[r2SCAN-D4//ωB97X-D3(BJ)] gas-phase ligand exchange Rh(hfac)(CO)2 + AlH3 → RhH(CO)2 + AlH2(hfac), hfac: hexafluoroacetylacetonate (remark: not checked against measurements): transition-state enthalpy at 298 K (relative to the separated reactants, singlet path, step 2 of 2) = -122.8 kJ/mol
[ωB97M-V//ωB97X-D3(BJ)] gas-phase reaction HfCpCl3 + HOSiH2OSiH2OH → Hf(OSiH2OSiH2OH)Cl3 + CpH, path: direct proton transfer from the second OH; second reactant: a molecular model of a pair of neighbouring silanols; surface modeled: silica (remark: not checked against measurements): transition-state enthalpy at 298 K (relative to the separated reactants, singlet path, step 1 of 2) = 22.3 kJ/mol
[r2SCAN-D4//ωB97X-D3(BJ)] gas-phase reaction SiCl3(CH2CH2CH3) + Si(NH2)(OSiH3)3 → SiCl2(NH2)(CH2CH2CH3) + SiCl(OSiH3)3, second reactant: a molecular model of an amino group on oxide; surface modeled: silicon oxynitride (remark: not checked against measurements): transition-state enthalpy at 298 K (relative to the separated reactants, singlet path, step 2 of 2) = 44.4 kJ/mol
[PBE0-D3(BJ)//ωB97X-D3(BJ)] gas-phase silylation reaction PtCl2(CO)2 + Si2H6 → Pt(SiH3)Cl(CO)2 + SiH3Cl (remark: not checked against measurements; a far lower saddle may exist): transition-state enthalpy at 298 K (relative to the separated reactants, singlet path, step 1 of 2) = 103.8 kJ/mol
[r2SCAN-D4//ωB97X-D3(BJ)] gas-phase addition pathway from MoO2F2 + HCHO to Mo(HCOO)(OH)F2 (remark: not checked against measurements): transition-state enthalpy at 298 K (relative to the separated reactants, triplet path, step 1 of 2) = 255.6 kJ/mol
[PW6B95-D3(BJ)//ωB97X-D3(BJ)] gas-phase oxidative addition MoCp2 + SiH4 → MoH(SiH3)Cp2 (remark: the same calculation in ωB97M-V missed its lab check on activation energies; part of the path wasn't followed, so the barrier may be higher): transition-state enthalpy at 298 K (relative to the separated reactants, triplet path) = 31.4 kJ/mol
[ωB97M-V//ωB97X-D3(BJ)] the gas-phase ligand exchange Cu(dmap)2 + BH3 → CuH(dmap) + BH2OCH(CH2N(CH3)2)(CH3), dmap: 1-dimethylamino-2-propoxide (remark: not checked against measurements): transition-state enthalpy at 298 K (relative to the separated reactants, doublet path, step 1 of 2) = -138.3 kJ/mol
[ωB97M-V//ωB97X-D3(BJ)] gas-phase ligand exchange Ir(EtCp)(chd) + Al(CH3)3 → Ir(CH3)(chd) + Al(EtCp)(CH3)2, chd: 1,3-cyclohexadiene (remark: not checked against measurements): transition-state enthalpy at 298 K (relative to the separated reactants, singlet path, step 2 of 2) = 84.0 kJ/mol
[PW6B95-D3(BJ)//ωB97X-D3(BJ)] gas-phase ligand exchange Ru(EtCp)(dmpd) + Al(CH3)3 → Ru(dmpd)(CH3) + Al(EtCp)(CH3)2, dmpd: 2,4-dimethylpentadienyl (remark: not checked against measurements): transition-state enthalpy at 298 K (relative to the separated reactants, singlet path, step 1 of 2) = 115.9 kJ/mol
[CCSD(T)//ωB97X-D3(BJ)] WF6 + AlCl3 → WClF5 + AlCl2F (gas-phase ligand exchange) (remark: not checked against measurements; a lower saddle may exist; its basis overbinds saddles with such heavy atoms, so the barrier is probably too low): transition-state enthalpy at 298 K (relative to the separated reactants, singlet path, step 2 of 2) = 31.9 kJ/mol
[PBE0-D3(BJ)//ωB97X-D3(BJ)] the gas-phase ligand exchange Ru(EtCp)2 + AlH3 → RuH(EtCp) + AlH2(EtCp) (remark: not checked against measurements): transition-state enthalpy at 298 K (relative to the separated reactants, singlet path, step 1 of 2) = 54.4 kJ/mol
[ωB97M-V//ωB97X-D3(BJ)] RuCl2(CO)3 + AlH3 → RuHCl(CO)3 + AlH2Cl (gas-phase ligand exchange) (remark: not checked against measurements): transition-state enthalpy at 298 K (relative to the separated reactants, singlet path, step 2 of 2) = -245.1 kJ/mol
[ωB97M-V//ωB97X-D3(BJ)] MoOCl4 + AlH(CH3)2 → MoH(O)Cl3 + Al(CH3)2Cl (gas-phase ligand exchange) (remark: not checked against measurements; a lower saddle may exist): transition-state enthalpy at 298 K (relative to the separated reactants, singlet path, step 2 of 2) = -109.9 kJ/mol
[ωB97M-V//ωB97X-D3(BJ)] gas-phase reaction SiCl(CH3)3 + Si(NH2)4 → Si(CH3)3(NH2) + SiCl(NH2)3, second reactant: a molecular model of an amino group; surface modeled: silicon nitride (remark: not checked against measurements): transition-state enthalpy at 298 K (relative to the separated reactants, singlet path, step 1 of 2) = 71.4 kJ/mol
[PW6B95-D3(BJ)//ωB97X-D3(BJ)] gas-phase oxidative addition Rh(EtCp) + H2 → RhH2(EtCp) (remark: the same calculation in ωB97M-V missed its lab check on activation energies; DFT didn't confirm the whole path): transition-state enthalpy at 298 K (relative to the separated reactants, triplet path, step 2 of 2) = -16.1 kJ/mol
[ωB97M-V//ωB97X-D3(BJ)] gas-phase ligand exchange Ni(CH2CHCH2)Cp + AlI3 → NiCpI + Al(CH2CHCH2)I2 (remark: not checked against measurements; spin-contaminated): transition-state enthalpy at 298 K (relative to the separated reactants, singlet path, step 1 of 2) = -27.7 kJ/mol